Calculated properties

trigonal HfSSe (No. 156) / PBE+D3(BJ) / arithmetic mean of the Voigt and Reuss shear moduli: 27.36 GPa / isotropic Young's modulus in the Voigt–Reuss–Hill (VRH) scheme: 66.26 GPa / elastic stiffness constant C11: 132.3 GPa / elastic stiffness constant C12: 25.56 GPa / elastic stiffness constant C13: 8.65 GPa
rhombohedral CdMnO2 (No. 166) / MACE-MPA-0 (machine-learned potential) (remark: not the ground state) / arithmetic mean of the Voigt and Reuss shear moduli: 50.14 GPa / isotropic Young's modulus in the Voigt–Reuss–Hill (VRH) scheme: 135.0 GPa / elastic stiffness constant C11: 232.8 GPa / elastic stiffness constant C12: 125.2 GPa / elastic stiffness constant C13: 99.65 GPa / elastic stiffness constant C33: 212.7 GPa
rhombohedral C2ScTa (No. 166) / SevenNet-0 (machine-learned potential) / arithmetic mean of the Voigt and Reuss shear moduli: 122.1 GPa / isotropic Young's modulus in the Voigt–Reuss–Hill (VRH) scheme: 313.5 GPa / elastic stiffness constant C11: 394.5 GPa / elastic stiffness constant C12: 154.3 GPa / elastic stiffness constant C13: 178.6 GPa / elastic stiffness constant C33: 368.2 GPa
B1 SrTe / PET-OMat-S (machine-learned potential) / arithmetic mean of the Voigt and Reuss shear moduli: 20.17 GPa / isotropic Young's modulus in the Voigt–Reuss–Hill (VRH) scheme: 50.41 GPa / elastic stiffness constant C11: 75.62 GPa / elastic stiffness constant C12: 12.57 GPa / elastic stiffness constant C44: 14.84 GPa / ν_VRH: 0.250
tetragonal Ba2O6TiZr (No. 123), with the lattice vectors of Ba2HfZrO6 / PBEsol+U / arithmetic mean of the Voigt and Reuss shear moduli: 88.78 GPa / isotropic Young's modulus in the Voigt–Reuss–Hill (VRH) scheme: 215.8 GPa / elastic stiffness constant C11: 245.0 GPa / elastic stiffness constant C12: 70.68 GPa / elastic stiffness constant C13: 69.44 GPa
Ag (Fm-3m) / SevenNet-0 (machine-learned potential) / arithmetic mean of the Voigt and Reuss shear moduli: 15.75 GPa / isotropic Young's modulus in the Voigt–Reuss–Hill (VRH) scheme: 44.67 GPa / ν_VRH: 0.418 / polycrystalline longitudinal elastic wave velocity v_l: 3.364 km s⁻¹ / S-wave velocity of the polycrystalline material: 1.261 km s⁻¹ / Debye temperature from elastic constants: 162.3 K [experiment: shear modulus = 30.3 GPa (fcc), Young's modulus = 82.7 GPa (isotropic), Poisson's ratio = 0.37 (fcc, 298 K), longitudinal speed of sound = 3.71 km/s, transverse speed of sound = 1.59 km/s (polycrystal, 293 K), Debye temperature = 215 K (fcc)]
In3GaAs4 (P-43m) / GGA-PBE (remark: doubtful) / arithmetic mean of the Voigt and Reuss shear moduli: 20.86 GPa / isotropic Young's modulus in the Voigt–Reuss–Hill (VRH) scheme: 55.07 GPa / elastic stiffness constant C11: 71.14 GPa / elastic stiffness constant C12: 41.05 GPa / elastic stiffness constant C44: 25.96 GPa / ν_VRH: 0.320
tetragonal Ba2O6SnZr (No. 123) / GGA-PBEsol / arithmetic mean of the Voigt and Reuss shear moduli: 96.80 GPa / isotropic Young's modulus in the Voigt–Reuss–Hill (VRH) scheme: 241.1 GPa / elastic stiffness constant C11: 302.6 GPa / elastic stiffness constant C12: 82.65 GPa / elastic stiffness constant C13: 85.40 GPa